Computed values

Calculations on V3Rh (Immm) with r²SCAN yield a g(E$_{F}$) of 0.82 per eV per atom. With r²SCAN, we obtain for FeIrAs4 (P2/m) a number of electrons in occupied 4p states per As atom of 3.4 and an occupied As 4p band center relative to the Fermi level of -4.00 eV. Calculations on YIr$_{2}$Al$_{2}$ intermetallic (P4/nmm, No. 129) with r²SCAN yield a mean imaginary part of the interband dielectric function from 800 to 2500 nm of 28. With r²SCAN, we obtain for Y2ScAu3 (P4/mmm) a 4d-projected local density of states at the Fermi level per eV per yttrium atom of 0.67, a 3d-projected local density of states at the Fermi level per eV per scandium atom of 0.73 and a 5d-projected local density of states at the Fermi level per eV per gold atom of 0.083. Calculations on Ba$_{2}$Pt$_{6}$BSb (R$\bar{3}$m, No. 166) with r²SCAN yield a number of electrons in occupied 5s states per Sb atom of 1.6, an occupied Sb 5s band center relative to the Fermi level of -10.66 eV, a number of electrons in occupied 5p states per Sb atom of 3.6 and an occupied Sb 5p band center relative to the Fermi level of -4.33 eV. With r²SCAN, we obtain for VNiPd intermetallic (Imm2, No. 44) a net spin moment of 0.0 μ_B/atom. Calculations on TaOBr$_{2}$Cl (C2/m, No. 12) with r2SCAN+rVV10 yield an electron effective mass of 3.10 m₀. Calculations on Ca$_{3}$Pt$_{8}$Au intermetallic (R3m, No. 160) with r²SCAN yield an intraband plasma frequency of 4.17 eV, a √⟨v_F²⟩ of 4.34 ×10⁵ m/s, a ρ$_{0λ}$ product of 14.1 ×10⁻¹⁶ Ω m², a ħω_p,min of 4.02 eV, a maximum plasma frequency of 4.24 eV and a ρ$_{0λ}$ along the best axis of 14.0 ×10⁻¹⁶ Ω m². Calculations on Zn17In2 (R-3m) with r²SCAN yield a g(E$_{F}$) of 0.30 per eV per atom. Calculations on nickel tin germanide (NiSnGe) (F$\bar{4}$3m, No. 216) with r²SCAN yield a 3d-projected local density of states at the Fermi level per eV per nickel atom of 0.41, a 5s-projected local density of states at the Fermi level per eV per tin atom of 0.11, a 5p-projected local density of states at the Fermi level per eV per tin atom of 0.19, a 4s-projected local density of states at the Fermi level per eV per germanium atom of 0.086 and a 4p-projected local density of states at the Fermi level per eV per germanium atom of 0.22. Calculations on sodium strontium silver telluride (NaSrAg$_{2}$Te$_{4}$) (I4mm, No. 107) with r2SCAN+rVV10 yield a number of electrons in occupied 4d states per Ag atom of 9.9, an occupied Ag 4d band center relative to the Fermi level of -4.14 eV, a number of electrons in occupied 5s states per Te atom of 1.9, an occupied Te 5s band center relative to the Fermi level of -11.09 eV, a number of electrons in occupied 5p states per Te atom of 4.7 and an occupied Te 5p band center relative to the Fermi level of -2.61 eV. With r2SCAN+rVV10, we obtain for cesium rubidium titanium bromide (CsRbTiBr$_{6}$) (P312, No. 149) an electron effective mass in the ab plane of 36 m₀ and a conduction-band effective mass along c of 4.3 m₀.